Computed values

r2SCAN meta-GGA run on Ti2SiC (space group P63/mmc) finished: net magnetic moment μ = 0.00 Bohr magnetons per atom
r2SCAN meta-GGA run on ZnGaON (space group P3m1) finished: shear modulus μ = 77 GPa, Young's modulus = 202 GPa
r2SCAN meta-GGA run on Cu3BO3 (space group R-3c) finished: ε_∞ (polaron model input) = 5.56
r2SCAN meta-GGA run on LiZr3N4 (space group Pm-3m) finished: lowest plasma energy ħω_p over all polarisations = 5.06 eV, ratio of the second-largest to the largest principal plasma energy = 1, solar absorptivity of a planar surface = 53 %, T_vis (daylight, 10 nm thick film) = 82 %, −ε_1/ε_2 at 633 nm = 0.00, optical reflectance for 633 nm light = 8 %
r2SCAN meta-GGA run on Ti4GeB4N (space group P63/mmc) finished: net magnetic moment μ = 0.00 Bohr magnetons per atom
r2SCAN meta-GGA run on Ga2SiAs (space group P-4m2) finished: net magnetic moment μ = 0.00 Bohr magnetons per atom
r²SCAN+rVV10 run on InGe2Te (space group P-3m1) finished: shear modulus μ = 23 GPa, Young's modulus = 56 GPa
r2SCAN meta-GGA run on ordered Mg0.5Zn0.5O (space group P3m1) finished: density ρ = 4.28 g/cm³, formation energy ΔE_cp relative to the most competing phases = 53 meV atom⁻¹, cohesive energy per atom = 4.47 eV per atom
r²SCAN+U run on ZnMo2O4 (space group F-43m), no spin finished: formation energy from the elements = -1.58 eV per atom
HSE06 hybrid DFT run on SrMn2Bi2 (space group P-3m1) finished: calculated band gap = 0.94 eV
anisotropic Eliashberg theory in r²SCAN run on Ni5Cu2Be5Zn2 (space group P4/mmm) finished: anisotropic Migdal–Eliashberg critical temperature T_c calculated with r²SCAN = 0.0 K
r2SCAN meta-GGA run on 24R-silicon carbide (space group R3m) finished: density ρ = 3.22 g/cm³, formation energy ΔE_cp relative to the most competing phases = -300 meV atom⁻¹, cohesive energy per atom = 6.44 eV per atom; vs measured: SiC (phase not stated): density 3.2 g/cm³ (fibre); SiC (zincblende, F-43m): cohesive energy 6.37 eV per atom
r2SCAN meta-GGA run on Sr2AuSi3 (space group Fmmm) finished: mean atomic volume = 23.6 Å^3/atom
r²SCAN+U run on NiPd3O4 (space group Fmmm) finished: largest local moment = 1.60 μ_B, J_s = 0.00 T, Fermi-level spin polarization magnitude = 0.00 %, FM stabilisation energy against the most favourable competing order = -16.1 meV per magnetic atom
r2SCAN meta-GGA run on ReRu2Al3Ge2 (space group P4mm) finished: formation energy from the elements = -0.47 eV per atom
r2SCAN meta-GGA run on calcium peroxide (CaO2) (space group C2/c) finished: density ρ = 3.24 g/cm³, formation energy ΔE_cp relative to the most competing phases = -5 meV atom⁻¹, cohesive energy per atom = 4.74 eV per atom; vs measured: CaO2 (I4/mmm): density 3.23 g/cm³
rev-vdW-DF2 run on Si2CS2 (space group I-4m2) finished: net magnetic moment μ = 0.00 Bohr magnetons per atom
r2SCAN meta-GGA run on Au3Hg (space group P-3m1) finished: spin polarization of the current (negative for minority spin) = 0.00 %, smallest principal value of the plasma frequency tensor = 7.45 eV, maximum plasma frequency over all directions = 8.28 eV, resistivity–mean free path product = 11.0 10⁻¹⁶ Ω m², product of bulk resistivity and mean free path along the most favourable axis = 10.4 10⁻¹⁶ Ω m², worst-axis ρλ product = 11.4 10⁻¹⁶ Ω m²
r²SCAN+rVV10 run on K2NaAgAl4S8 (001) (space group P21/c) (remark: perhaps lowered by a distortion) finished: specific surface energy = 0.69 J m⁻²
r2SCAN meta-GGA run on Y2ThRu6 (space group C2/m) finished: density ρ = 10.42 g/cm³, cohesive energy per atom = 6.07 eV per atom, density of states at the Fermi energy = 0.777 per eV per atom
linear response in r²SCAN run on Sr2In (space group Pnma), spin-orbit: if heavy finished: λ = 0.40
r2SCAN meta-GGA run on MgZr4C5 (space group I4/m) finished: K_0 = 195 GPa
Boltzmann equation in r²SCAN run on NaLa2Ga3GeAs4O2 (space group P21/m), temperature: 300 finished: κ_l,avg (300 K, phonon BTE, r2SCAN) = 4.09 W/m·K, lowest directional κ_L at room temperature (r2SCAN) = 1.33 W/m·K, r2SCAN anisotropy ratio (max/min) of the lattice thermal conductivity κ_L at room temperature = 4.3, r2SCAN average phonon linewidth-to-frequency ratio at room temperature = 1.4 %, off-diagonal share of the lattice thermal conductivity at room temperature from r2SCAN Boltzmann transport = 6.64 %
r2SCAN meta-GGA run on HgTl3 (space group Pm-3m) finished: net magnetic moment μ = 0.00 Bohr magnetons per atom
r2SCAN meta-GGA run on chalcopyrite CuBSe2, temperature: 300 finished: highest principal lattice thermal conductivity (LTC) at room temperature from an r2SCAN phonon BTE calculation = 7.91 W/m·K, isotopically pure average lattice thermal conductivity at room temperature (r2SCAN, BTE) = 7.50 W/m·K, Γ_4ph/Γ_total of heat-carrying phonons at room temperature (r2SCAN, BTE) = 6.7 %, Λ_50 at room temperature (phonon BTE, r2SCAN) = 101.9 nm, lattice thermal conductivity κ_a at room temperature from r2SCAN BTE calculations = 6.90 W/m·K, BTE-calculated b-direction phonon thermal conductivity κ_ph at room temperature in r2SCAN = 6.90 W/m·K
r²SCAN+rVV10 run on SbTe5 (0001) (space group R-3m) finished: specific surface energy = 0.19 J m⁻²
an independent-particle absorption spectrum (r²SCAN+rVV10, shifted to HSE06's gap) run on Na3Cu3SeS2 (space group Pmmn) finished: calculated optical absorption edge minus bandgap = 0.03 eV, birefringence value (Δn) at λ = 589 nm = 0.103, n(589 nm) = 2.64
r²SCAN, for the best-conducting or the mean polarisation run on Li2Cu4GeSi (space group P4/mmm) finished: energy of the first plasmon for the polarisation of highest conductivity or averaged over polarisations = 2.09 eV
r2SCAN meta-GGA run on pyrochlore-type tungsten(VI) oxide (111) (remark: perhaps lowered by a distortion) finished: specific surface energy = 0.62 J m⁻²
r2SCAN meta-GGA run on Rb6Bi2O (10-11) (space group R-3) (remark: may be polar) finished: specific surface energy = 0.23 J m⁻²
r2SCAN meta-GGA run on Sc3Os3Ge2B (30-31) (space group P-6) finished: specific surface energy = 1.97 J m⁻²
G₀W₀@r²SCAN run on ordered Ta0.5Nb0.5N (space group P-6m2) finished: G0W0 quasiparticle lifetime of electrons 2 eV above the Fermi level = 23.9 fs, electron IMFP at 2 eV (G0W0) = 15.0 nm, electron IMFP at 5 eV (G0W0) = 1.5 nm, hot-hole lifetime at 2 eV (G0W0) = 14.6 fs, G0W0 hole inelastic mean free path at 2 eV = 7.1 nm